DFT results

1. orthorhombic SrPbHfRuO6 (Pmmm): DFT-LDA density of states within about 0.4 eV of the Fermi level 0.438 states/eV per atom, largest spin moment on one atom 0.000 μB